Q: What does r2SCAN give for LaTi6Rh3 [#63]?
A: The enthalpy of formation is -0.56 eV atom⁻¹.

Q: What does r2SCAN give for BaAuGa [#198]?
A: The enthalpy of formation is -0.74 eV atom⁻¹.

Q: What does r²SCAN give for SnSe doped to 10^20.3 cm⁻³ with lithium and grown at 700 °C with the anion chemical potential a fraction 1 of the way from the anion-poor to the anion-rich limit?
A: The log10 of the hole concentration in cm⁻³ is 20.50, the acceptor ionization energy E_A is 0.000865 eV, the compensating charge density (log10 of the value in cm⁻³) is 16.24, the log₁₀(solubility/cm⁻³) is 20.42 and the dopant chemical potential relative to saturation is -0.0379 eV.

Q: What does r2SCAN give for CN|Si1Ge1Si1|H at +1.4% strain with 25×10¹² holes per cm²?
A: The bandgap Stark shift is -4 meV, the voltage on the gate is -6.46 V and the CET is 1.79 nm.

Q: What does r2SCAN give for W4MoC5 [#5]?
A: The theoretical energy gap is 0.00 eV.

Q: What does PBEsol give for Na2CaP4O12 [#125]?
A: The position of the Ce³⁺ 5d level after relaxation is 3.79 eV.

Q: What does HSE06 defect energies in mass-action equilibrium give for Cu2O, doped with 10^17.5 cm⁻³ Na, grown at 670 °C with anion share 1 (remark: an upper limit)?
A: The compensating charge density (log10 of the value in cm⁻³) is 12.

Q: What does HSE06+D3 give for Zn2ZrTiN4 [#7]?
A: The atomic volume is 12.4 Å^3/atom.

Task: estimate the PBE with harmonic transition-state theory and trapping result for hydrogen at 500 °C in tungsten with 10 vacancies per million lattice sites.
Answer: log₁₀ of the permeability Φ in mol/(m·s·Pa^0.5) -14.90

Task: estimate the r2SCAN result for SrUO4 [#166].
Answer: net magnetic moment μ 0.00 μB/atom

Q: What does PBE give for the oxygen-bridged silicon dimer terminated by NC– (left) and –F (right) at a strain of +1.5%?
A: The E_strain + E_steric is 0.27 eV per dimer.

Task: estimate the r2SCAN result for Cu2ScAlO4 [#12].
Answer: theoretical minimum direct energy gap 2.35 eV

Q: What does PBEsol give for Si: silicon with 3 C, 1 O and 1 H added, in charge state −1, structure 78bf70?
A: The energy referenced to the starting point is -2.76 eV.

Q: What does PBE give for the Ni3S4 (0001) surface [#164] (spin polarization neglected)?
A: The surface energy γ is 0.01 J/m².

Q: What does r²SCAN+rVV10 give for the (001) surface of BaIr2Ge2 [I4/mmm] (another cut)?
A: The surface energy γ is 1.14 J/m².

Task: estimate the r2SCAN result for interstitial hydrogen in MgCu2-type LaAl2.
Answer: H–host binding energy for a single guest atom -0.14 eV, volume change on inserting one H atom 3.7 Å^3 and total magnetic moment of the cell with one extra H atom relative to the pristine cell 0.00 μ_B

Task: estimate the PBE result for the Ag electrode on GaAs(110) with a spacer of MgSe 2 planes thick.
Answer: n-type Schottky barrier height 1.33 eV, log₁₀ D(E_midgap) 13.13 per eV and cm² and work of separation 0.981 J/m²

Task: estimate the r²SCAN+rVV10 result for NaAg2TaS4 [#121].
Answer: atomic volume 21.3 Å^3/atom

Task: estimate the r²SCANh result for SrSnAs2 [I4/mcm].
Answer: enthalpy of formation -0.73 eV atom⁻¹

Task: estimate the r2SCAN result for Pd8SbP [#81].
Answer: enthalpy of formation -0.34 eV atom⁻¹

Task: estimate the r²SCAN+rVV10 result for the Li2BaI4 (100) surface [#97].
Answer: ionization energy 6.87 eV

Task: estimate the r2SCAN result for RbKAl2Ge2 [#164].
Answer: net magnetic moment μ 0.00 μB/atom

Q: What does r2SCAN give for the hexagonal Y2O2S (0001) surface [#164]?
A: The surface energy γ is 1.07 J/m².

Task: estimate the RPBE result for Cu3Ga/Ru(0001) under −1% strain at 300 °C and 10000 Pa (remark: counted from water less hydrogen).
Answer: energy of adsorbed oxygen 0.86 eV

Q: What does HSE06 give for SrSbF5 [#57]?
A: The theoretical energy gap is 6.17 eV.

Q: What does PBE give for CsRhPb4 [P4/nbm]?
A: The enthalpy of formation is -0.15 eV atom⁻¹.

Q: What does r²SCAN+rVV10 give for the (0001) surface of Rb2BaTe2 [P-3m1]?
A: The surface energy γ is 0.17 J/m².

Q: What does r2SCAN give for the (010) surface of ZnBe2O3 [Imm2]?
A: The surface energy γ is 1.18 J/m².

Q: What does PBEsol give for a 20 µm thick 3C-GaInN2 layer doped at 5 × 10¹⁵ cm⁻³?
A: The mixing energy relative to the binary end members is 55.7 meV atom⁻¹.

Q: What does r²SCAN+rVV10 give for CsHf3Te2 [#123]?
A: The theoretical density is 9.50 g/cm³, the cohesion energy is 5.05 eV atom⁻¹ and the D(E_F) is 0.40 per eV per atom.

Q: What does PBEsol give for LaThNi4 [P4/nmm]?
A: The theoretical density is 9.67 g/cm³ and the D(E_F) is 0.44 per eV per atom.

Q: What does the study of a defect (r²SCAN+rVV10, against HSE06's band edges) give for interstitial H in YInS2 [R-3m]?
A: The mid-gap defect formation energy in the most favourable chemical-potential limit is 1.45 eV.